Compound, Space group, Case, Theory, Remark, Result
alpha-quartz silica, "P3221, #154", "Cu_Si defect, charge +1, spin 2, about C2 symmetry", r²SCAN on HSE06 geometries, "a lower, rearranged state exists", total spin population on the Cu atoms 0.95 electrons; total spin population on the O atoms 3.08 electrons; total spin population on the Si atoms -0.03 electrons
bare TiN(100), -, "reaction Ru(EtCp)2 → C14H17Ru* + H* (by C-H scission, on the surface's metal atoms; Ru(EtCp)2 = bis(ethylcyclopentadienyl)ruthenium) at a full inhibitor layer of 3-hexyne (bound by hexyne → C6H9* + ½ H2; 2.8 per nm²), less one molecule per cell,, 1.78 nm² cell", r²SCAN+rVV10, not checked against measurements, energy of the adsorbed products relative to the separated reactants -0.01 eV
the gas-phase reaction WOF4 → WOF3 + F, -, -, r²SCAN-D4//PBE0-D3(BJ), -, ΔH_298K of reaction 553.6 kJ mol⁻¹
bare Si(001)-2×1, -, "band of the As-H stretch of AsH2 bonded to Si (the higher in wavenumber of 2 such; one mode per cell) at the reacting site after the step AsH3(g) → AsH2* + H* (at the two atoms of one dimer (bare Si and bare Ge)), 2.4 nm² cell", r²SCAN+rVV10, the product may have lower forms, average interatomic distance in the bonds that stretch 1.524 angstrom; bond-parallel Cartesian force constant k_∥ between the two bonded atoms 16.4 eV/Å²
the gas-phase dissociative electron attachment e⁻ + Mo(PhEt)(CO) → Mo(PhEt)⁻ + CO, -, PhEt: ethylbenzene, B2GP-PLYP-D3(BJ)//ωB97X-D3(BJ), not checked against measurements, thermochemical onset at 0 K 1.60 eV
Ru(0001) with one fcc-bound H atom per top-layer Ru atom, -, "N atom (in C2H7N, which has no bond to the surface; bonded to H and 2 C) of reacted Sn(NMe2)4 (split into C6H18N3Sn (on Ru) and C2H7N (with H from the slab, with no bond to the surface)), coverage 0.99 per nm²", PBEsol ΔSCF on r²SCAN+rVV10 geometries, "its lab check passed, but had no case like this; other products may be lower; a charge-transfer final state, so the main line may lie higher", "N 1s BE (vs. E_F, one-point calibration to experiment) 398.81 eV"
InGaZnO4 in the amorphous phase, -, "Ga atom (bonded to 5 O at 1.89 to 2.04 Å), defect-free, quenched sample 6", r²SCAN, such values missed their lab check; a learned potential made the glass, quadrupole interaction constant C_Q of the ⁷¹Ga nucleus 11.1 MHz; asymmetry parameter η of the electric field gradient tensor 0.81
Ge dangling bond (backed by two Ge and one O) with P in place of the Ge near the interface of Al2O3 on Ge(001), -, "0.8 Å into the Ge from interface 1, the upper (001) face of Ge against Al2O3", r²SCAN, one site in one model; not checked against measurements, passivation reaction energy (negative if exothermic) exchanging atoms with black P and Ge (Fermi level at mid-gap of Ge) -0.32 eV
Mo(110) surface with a 1/2 ML (2×1) oxygen overlayer in threefold sites, -, "surface Mo atom (bonded to O and 10 Mo, and to O of the adsorbate; 1.1 Å below the adsorbate-free surface's top heavy atom) beside intact adsorbed EtCOOH, coverage 0.89 per nm²", r²SCAN+rVV10, -, Mo–O bond length 2.11 angstrom; shortest Mo-Mo bond distance 2.62 angstrom; longest Mo–Mo bond length 3.17 angstrom; surface–adsorbate Mo–O bond length 2.18 angstrom
"NF3/m-HfO2(-111), hydroxylated (terminal OH: 2.3 nm⁻², bridging OH: 2.3 nm⁻², H2O: 2.3 nm⁻²)", -, "coverage 0.76 per nm², reacted: split into NOF (with O from the surface, unbound) and 2 × F (on Hf), 2 F-N bonds opened", HSE06-D3//r²SCAN+rVV10, not checked against measurements; other products may be lower, reactive adsorption energy from the gas (negative if exothermic) -4.74 eV
alpha-alumina, "R-3c, #167", "Si_i defect, in the growth that favours it most, with chemical potentials relative to the elements of 0 eV for Si", r²SCAN with HSE06 band edges, a lower state may be missing; an unsure finite-size correction; not checked against measurements, E_form at the VBM (q = +4) -9.80 eV; E_form at the VBM (q = +3) -5.80 eV; E_form at the VBM (q = -4) 41.29 eV; E_form (E_F at midgap) 6.37 eV
formation of rearranged CF3OCH2⁻ and neutral H by DEA to CF3OCH3 in the gas phase, -, parent molecule: methyl trifluoromethyl ether, B2GP-PLYP-D3(BJ)//ωB97X-D3(BJ), not checked against measurements, thermochemical onset at 0 K 2.00 eV
the gas-phase dissociation IrI(CO)3⁻ → Ir(CO)3 + I⁻, -, -, ωB97M-V//ωB97X-D3(BJ), not checked against measurements, 0 K dissociation energy 1.75 eV
CCHCHC(C)CHC* dissociation into CCHCHCCHC* and C* on Rh(111), -, -, rev-vdW-DF2, "the saddle has no imaginary mode on a rigid slab; the barrier may be too low, as DFT didn't follow the whole path", "breaking C–C bond length in the transition state 2.33 angstrom; Q_ads^TS (Bader, net) -0.95 e; E_ZPE(TS) − E_ZPE(IS) -0.06 eV"